{"formula": "AsCd2P3Si2", "sg": "C2, no. 5", "xc": "r2SCAN", "relative change in cell parameter a (%) for a relative volume change of 1%": 0.36, "Δb/b (%) per 1% ΔV/V": 0.31, "percent change in lattice parameter c per 1% change in volume": 0.31}
{"formula": "La3AgSnS7", "sg": "P63", "xc": "r2SCAN", "relative change in cell parameter a (%) for a relative volume change of 1%": 0.31, "percent change in lattice parameter c per 1% change in volume": 0.38}
{"formula": "Ge3O8Si", "sg": "P3_221, no. 154", "xc": "r2SCAN", "relative change in cell parameter a (%) for a relative volume change of 1%": 0.41, "percent change in lattice parameter c per 1% change in volume": 0.19}
{"formula": "TaNiTe5", "sg": "Cmcm", "xc": "r2SCAN+rVV10", "relative change in cell parameter a (%) for a relative volume change of 1%": 0.18, "Δb/b (%) per 1% ΔV/V": 0.73, "percent change in lattice parameter c per 1% change in volume": 0.09}
{"formula": "NbPt2", "sg": "Immm", "xc": "r2SCAN", "relative change in cell parameter a (%) for a relative volume change of 1%": 0.39, "Δb/b (%) per 1% ΔV/V": 0.24, "percent change in lattice parameter c per 1% change in volume": 0.37}
{"formula": "LaZnGa", "sg": "P63/mmc", "xc": "r2SCAN", "relative change in cell parameter a (%) for a relative volume change of 1%": 0.20, "percent change in lattice parameter c per 1% change in volume": 0.60}
{"formula": "In2PtSr", "sg": "Cmcm, no. 63", "xc": "r2SCAN", "relative change in cell parameter a (%) for a relative volume change of 1%": 0.11, "Δb/b (%) per 1% ΔV/V": 0.58, "percent change in lattice parameter c per 1% change in volume": 0.31}
{"formula": "CaMn2Sb2", "sg": "P-3m1, no. 164", "xc": "r2SCAN+rVV10", "relative change in cell parameter a (%) for a relative volume change of 1%": 0.32, "percent change in lattice parameter c per 1% change in volume": 0.37}
{"formula": "N5Nb4", "sg": "I4/m, no. 87", "xc": "r2SCAN", "relative change in cell parameter a (%) for a relative volume change of 1%": 0.37, "percent change in lattice parameter c per 1% change in volume": 0.26}
{"formula": "KLaO2", "sg": "R-3m, no. 166", "xc": "r2SCAN", "relative change in cell parameter a (%) for a relative volume change of 1%": 0.22, "percent change in lattice parameter c per 1% change in volume": 0.56}
{"formula": "Ag7F31Zr6", "sg": "R-3, no. 148", "xc": "r2SCAN", "relative change in cell parameter a (%) for a relative volume change of 1%": 0.26, "percent change in lattice parameter c per 1% change in volume": 0.48}
{"formula": "Ruddlesden–Popper Ba3O7Sn2", "xc": "r2SCAN", "relative change in cell parameter a (%) for a relative volume change of 1%": 0.33, "percent change in lattice parameter c per 1% change in volume": 0.34}
{"formula": "α-aluminium oxide", "sg": "R-3c, no. 167", "xc": "r2SCAN", "relative change in cell parameter a (%) for a relative volume change of 1%": 0.32, "percent change in lattice parameter c per 1% change in volume": 0.35}
{"formula": "Br2Ca3Cu2O4", "sg": "I4/mmm, no. 139", "xc": "r2SCAN+rVV10", "relative change in cell parameter a (%) for a relative volume change of 1%": 0.06, "percent change in lattice parameter c per 1% change in volume": 0.88}
{"formula": "Mg2O7Ta2", "sg": "P-1, no. 2", "xc": "r2SCAN", "relative change in cell parameter a (%) for a relative volume change of 1%": 0.41, "Δb/b (%) per 1% ΔV/V": 0.35, "percent change in lattice parameter c per 1% change in volume": 0.30}
{"formula": "Sc2Se2Te", "sg": "Immm, no. 71", "xc": "r2SCAN+rVV10", "relative change in cell parameter a (%) for a relative volume change of 1%": 0.27, "Δb/b (%) per 1% ΔV/V": 0.19, "percent change in lattice parameter c per 1% change in volume": 0.54}